DFT results

Task: estimate the rVV10 result for triclinic Al2B12CN13 (P1) (short dopant–dopant distance).
Answer: lattice constant a 8.546 Å, lattice constant b 8.605 Å, lattice constant c 8.513 Å and shortest distance between the two C atoms 2.237 Å

Q: What does DFT-PBE give for a neutral interstitial hydrogen atom (H_{i}) in monoclinic ordered Hf0.5Zr0.5O2 (P2_1/m) (24-atom simulation cell, with respect to the elemental phases) (remark: doubtful: it includes the strain energy of another functional's geometry)?
A: The defect formation energy is 2.96 eV.

Task: estimate the DFT-PBE result for a sodium-for-hafnium substitution (Na_{Hf}) (next to 6 Hf, 2 Nb and 4 Sc) in orthorhombic ScHf2Nb (Pmm2) (with 25% sodium).
Answer: lattice constant a 3.157 Å, lattice constant b 4.931 Å, lattice constant c 5.603 Å, mean distance from the doped site to its 12 nearest neighbours 3.154 Å and change in volume per atom 1.165 %

Task: estimate the optB88-vdW result for monoclinic In2GaAl3Sb5As (Cm).
Answer: volume 31.3 Å³ per atom